First-principles data

pyrochlore Lu2Hf2O7 in Fd-3m; PBEsol; Poisson's ratio (Hill average) 0.273; longitudinal speed of sound in a polycrystal 5.623 km/s; transverse speed of sound in a polycrystal 3.144 km/s; elastic Debye temperature 448.9 K
cubic Ge6SiO8 in #216; PBEsol; Poisson's ratio (Hill average) 0.266; longitudinal speed of sound in a polycrystal 4.144 km/s; transverse speed of sound in a polycrystal 2.339 km/s; elastic Debye temperature 308.4 K
cubic ScB3N4 in #215; PBEsol; Poisson's ratio (Hill average) 0.380; longitudinal speed of sound in a polycrystal 10.11 km/s; transverse speed of sound in a polycrystal 4.442 km/s; elastic Debye temperature 754.8 K
cubic Ni4ZrMg in #216; PBEsol; Poisson's ratio (Hill average) 0.296; longitudinal speed of sound in a polycrystal 6.072 km/s; transverse speed of sound in a polycrystal 3.267 km/s; elastic Debye temperature 462.3 K
cubic Al2Lu6O in #225; PBEsol; Poisson's ratio (Hill average) 0.230; longitudinal speed of sound in a polycrystal 3.801 km/s; transverse speed of sound in a polycrystal 2.252 km/s; elastic Debye temperature 267.6 K
CoNi3Cu2In2 in Fmmm; PBEsol; Poisson's ratio (Hill average) 0.327; longitudinal speed of sound in a polycrystal 5.081 km/s; transverse speed of sound in a polycrystal 2.576 km/s; elastic Debye temperature 368.0 K
orthorhombic SnIrFeMn in #47; PBEsol; Poisson's ratio (Hill average) 0.309; longitudinal speed of sound in a polycrystal 4.724 km/s; transverse speed of sound in a polycrystal 2.485 km/s; elastic Debye temperature 340.0 K
cubic YLaCd4 in #216; HSE03; Poisson's ratio (Hill average) 0.280; longitudinal speed of sound in a polycrystal 3.563 km/s; transverse speed of sound in a polycrystal 1.969 km/s; elastic Debye temperature 222.0 K